| Compound | Symmetry | System | Functional | Remark | Defect formation enthalpy ΔH$_{f}$ [eV] |
|---|---|---|---|---|---|
| ScHf$_{2}$NiCu$_{2}$Al$_{3}$ | Amm2 | neutral missing Sc atom (v$_{Sc}$), relative to the pure elements, supercell of 36 atoms | r2SCAN meta-GGA | - | 3.88 |
| Hf$_{3}$Sn$_{2}$Se$_{5}$Te$_{5}$ | P1 | neutral missing Se atom (v$_{Se}$) (site 5 of 5), relative to the pure elements, supercell of 30 atoms | TM | doubtful: it includes the strain energy of another functional's geometry | 3.46 |
| In$_{5}$Ga$_{2}$As$_{2}$Sb$_{5}$ | R3m | neutral missing Sb atom (v$_{Sb}$) (site 3 of 5), relative to the pure elements, supercell of 42 atoms | vdW-DF2 | doubtful: it includes the strain energy of another functional's geometry | 0.25 |
| TiAu$_{2}$Sn | P4/mmm | neutral antisite Sn on the Au sublattice (Sn$_{Au}$), relative to the pure elements, supercell of 32 atoms | PET-OMAD-S (machine-learned potential) | - | -0.05 |
| HfZrMoN$_{3}$ | P6$_{3}$mc | neutral missing N atom (v$_{N}$) (next to 3 Hf and 3 Zr), relative to the pure elements, supercell of 48 atoms | PET-OMat-S (machine-learned potential) | - | 3.24 |
| K6O2ClBr | Cmmm | neutral Li interstitial, 30-atom cell, from the pure elements | r2SCAN meta-GGA | - | 0.60 |
| V$_{3}$Ag$_{2}$SbS$_{6}$ | P$\bar{6}$2m | neutral antisite Sb on the Ag sublattice (Sb$_{Ag}$), relative to the pure elements, supercell of 36 atoms | DFT-LDA | doubtful: it includes the strain energy of another functional's geometry | -0.77 |
| NbSn$_{3}$S$_{8}$ | - | neutral missing Sn atom (v$_{Sn}$) (site 2 of 2) in a sheet, relative to the pure elements, supercell of 36 atoms | HSE06 hybrid DFT | doubtful: it includes the strain energy of another functional's geometry | 4.47 |
| CrIr$_{5}$ | Amm2 | neutral missing Cr atom (v$_{Cr}$), 36-site supercell, μ_Cr at the Cr-rich limit | HSE06 hybrid DFT | doubtful: it includes the strain energy of another functional's geometry | 1.66 |
| LiSnS2 | R-3m | neutral Li interstitial, 28-atom cell, from the pure elements | SG4 | - | -0.76 |
| Sc$_{8}$SnSb$_{5}$ | I$\bar{4}$ | neutral N interstitial (N$_{i}$), relative to the pure elements, supercell of 28 atoms | r2SCAN+rVV10+SOC | doubtful: it includes the strain energy of another functional's geometry | -0.78 |
| Ba$_{3}$NbCr$_{2}$O$_{9}$ | P$\bar{3}$m1 | neutral antisite Nb on the Cr sublattice (Nb$_{Cr}$), relative to the pure elements, supercell of 30 atoms | r2SCAN meta-GGA | - | -4.27 |
| CaZn$_{11}$ | I4$_{1}$/amd | neutral missing Zn atom (v$_{Zn}$) (site 1 of 3), 24-site supercell, μ_Ca at the Ca-rich limit | r2SCAN+D3(BJ)-ATM | - | 0.60 |
| Sc4RhZnGa2 | R-3m | neutral Ga-on-Zn antisite, 32-atom cell, from the pure elements | GGA-PBEsol | - | -0.37 |
| PtNi$_{5}$Se$_{8}$ | I$\bar{4}$m2 | neutral missing Ni atom (v$_{Ni}$) (6-fold site), relative to the pure elements, supercell of 28 atoms | r2SCAN meta-GGA | - | 1.94 |
| HgMoO$_{4}$ | C2/c | neutral missing Hg atom (v$_{Hg}$), relative to the pure elements, supercell of 24 atoms | HSE06 hybrid DFT | doubtful: it includes the strain energy of another functional's geometry | 4.46 |